Task: estimate the r²SCAN result for CeFe₂Ge₂ (I4/mmm).
Answer: imaginary part of the interband dielectric function at 0.5 eV 45, imaginary part of the interband dielectric function at 0.75 eV 47, imaginary part of the interband dielectric function at 1 eV 38, imaginary part of the interband dielectric function at 1.25 eV 31, imaginary part of the interband dielectric function at 1.5 eV 24 and imaginary part of the interband dielectric function at 2 eV 18

Task: estimate the r²SCAN result for Y2PdN2 (I4/mmm).
Answer: imaginary part of the interband dielectric function at 3 eV 4.0 and imaginary part of the interband dielectric function at 5 eV 4.0

Q: What does r²SCAN give for Zr₂Pd₄Pt (C2/m)?
A: The imaginary part of the interband dielectric function at 0.5 eV is 46, the imaginary part of the interband dielectric function at 0.75 eV is 39, the imaginary part of the interband dielectric function at 1 eV is 25, the imaginary part of the interband dielectric function at 1.25 eV is 20, the imaginary part of the interband dielectric function at 1.5 eV is 20 and the imaginary part of the interband dielectric function at 2 eV is 17.

Task: estimate the r²SCAN result for Mg2RuGe (P63/mmc).
Answer: imaginary part of the interband dielectric function at 0.5 eV 26, imaginary part of the interband dielectric function at 0.75 eV 14, imaginary part of the interband dielectric function at 1 eV 17, imaginary part of the interband dielectric function at 1.25 eV 17, imaginary part of the interband dielectric function at 1.5 eV 18 and imaginary part of the interband dielectric function at 2 eV 9.6

Q: What does r²SCAN give for La₂MgCoZn (P4/mmm)?
A: The imaginary part of the interband dielectric function at 3 eV is 11 and the imaginary part of the interband dielectric function at 5 eV is 5.4.

Task: estimate the r²SCAN result for Ag3InSn2 (Cmcm).
Answer: imaginary part of the interband dielectric function at 3 eV 8.5 and imaginary part of the interband dielectric function at 5 eV 3.1

Task: estimate the r²SCAN result for La₂Pd₄Si₃P (P4mm).
Answer: imaginary part of the interband dielectric function at 0.5 eV 39, imaginary part of the interband dielectric function at 0.75 eV 34, imaginary part of the interband dielectric function at 1 eV 23, imaginary part of the interband dielectric function at 1.25 eV 16, imaginary part of the interband dielectric function at 1.5 eV 12 and imaginary part of the interband dielectric function at 2 eV 11

Task: estimate the r²SCAN result for Ca₃Ag₃Au₂ (P-62m).
Answer: imaginary part of the interband dielectric function at 0.5 eV 53, imaginary part of the interband dielectric function at 0.75 eV 34, imaginary part of the interband dielectric function at 1 eV 28, imaginary part of the interband dielectric function at 1.25 eV 31, imaginary part of the interband dielectric function at 1.5 eV 21 and imaginary part of the interband dielectric function at 2 eV 9.0

Task: estimate the r²SCAN+rVV10 result for scandium monotelluride (Fm-3m).
Answer: imaginary part of the interband dielectric function at 0.5 eV 12, imaginary part of the interband dielectric function at 0.75 eV 5.0, imaginary part of the interband dielectric function at 1 eV 4.8, imaginary part of the interband dielectric function at 1.25 eV 4.9, imaginary part of the interband dielectric function at 1.5 eV 3.7 and imaginary part of the interband dielectric function at 2 eV 2.2

Q: What does r²SCAN give for YCuIn (P6₃/mmc)?
A: The imaginary part of the interband dielectric function at 0.5 eV is 30, the imaginary part of the interband dielectric function at 0.75 eV is 32, the imaginary part of the interband dielectric function at 1 eV is 20, the imaginary part of the interband dielectric function at 1.25 eV is 14, the imaginary part of the interband dielectric function at 1.5 eV is 19 and the imaginary part of the interband dielectric function at 2 eV is 10.

Task: estimate the r²SCAN result for Sr2ZnPtO6 (I4/m).
Answer: imaginary part of the interband dielectric function at 3 eV 1.2 and imaginary part of the interband dielectric function at 5 eV 3.9

Task: estimate the r²SCAN result for Ba₂CaAg₆ (P6/mmm).
Answer: imaginary part of the interband dielectric function at 0.5 eV 49, imaginary part of the interband dielectric function at 0.75 eV 29, imaginary part of the interband dielectric function at 1 eV 16, imaginary part of the interband dielectric function at 1.25 eV 19, imaginary part of the interband dielectric function at 1.5 eV 19 and imaginary part of the interband dielectric function at 2 eV 12

Task: estimate the r²SCAN result for Sr₂Pd₅Zn₄ (Fmmm).
Answer: imaginary part of the interband dielectric function at 3 eV 8.3 and imaginary part of the interband dielectric function at 5 eV 4.0

Q: What does r²SCAN give for Sc₂CS (R-3m)?
A: The imaginary part of the interband dielectric function at 3 eV is 7.9 and the imaginary part of the interband dielectric function at 5 eV is 7.9.

Task: estimate the r²SCAN result for MgNiCuZn (F-43m).
Answer: imaginary part of the interband dielectric function at 3 eV 11 and imaginary part of the interband dielectric function at 5 eV 5.9

Task: estimate the r²SCAN+rVV10 result for La5IrSe4 (I4/mmm).
Answer: imaginary part of the interband dielectric function at 3 eV 4.9 and imaginary part of the interband dielectric function at 5 eV 8.6

Task: estimate the r²SCAN result for MgPd₆Zn₅ (Cmmm).
Answer: imaginary part of the interband dielectric function at 3 eV 8.7 and imaginary part of the interband dielectric function at 5 eV 6.6

Q: What does r²SCAN give for CaScIn₂ (P4/mmm)?
A: The imaginary part of the interband dielectric function at 0.5 eV is 41, the imaginary part of the interband dielectric function at 0.75 eV is 35, the imaginary part of the interband dielectric function at 1 eV is 24, the imaginary part of the interband dielectric function at 1.25 eV is 18, the imaginary part of the interband dielectric function at 1.5 eV is 15 and the imaginary part of the interband dielectric function at 2 eV is 20.

Task: estimate the r²SCAN result for Ti₂Fe₂Co₂InAl (P-4m2).
Answer: imaginary part of the interband dielectric function at 0.5 eV 92, imaginary part of the interband dielectric function at 0.75 eV 49, imaginary part of the interband dielectric function at 1 eV 35, imaginary part of the interband dielectric function at 1.25 eV 26, imaginary part of the interband dielectric function at 1.5 eV 18 and imaginary part of the interband dielectric function at 2 eV 17

Task: estimate the r²SCAN result for Ti₆Ru₅Ir (Immm).
Answer: imaginary part of the interband dielectric function at 3 eV 28 and imaginary part of the interband dielectric function at 5 eV 15

Q: What does r²SCAN give for Rh₄Zn₂InGa (P4/mmm)?
A: The imaginary part of the interband dielectric function at 0.5 eV is 16, the imaginary part of the interband dielectric function at 0.75 eV is 14, the imaginary part of the interband dielectric function at 1 eV is 15, the imaginary part of the interband dielectric function at 1.25 eV is 16, the imaginary part of the interband dielectric function at 1.5 eV is 18 and the imaginary part of the interband dielectric function at 2 eV is 18.

Q: What does r²SCAN give for Ca₂PtZn (Amm2)?
A: The imaginary part of the interband dielectric function at 3 eV is 6.8 and the imaginary part of the interband dielectric function at 5 eV is 4.1.

Q: What does r²SCAN give for YAu (Pnma)?
A: The imaginary part of the interband dielectric function at 0.5 eV is 68, the imaginary part of the interband dielectric function at 0.75 eV is 44, the imaginary part of the interband dielectric function at 1 eV is 34, the imaginary part of the interband dielectric function at 1.25 eV is 26, the imaginary part of the interband dielectric function at 1.5 eV is 20 and the imaginary part of the interband dielectric function at 2 eV is 13.

Q: What does r²SCAN give for Ti₂Ru₅SiB₂ (P4/mbm)?
A: The imaginary part of the interband dielectric function at 3 eV is 26 and the imaginary part of the interband dielectric function at 5 eV is 10.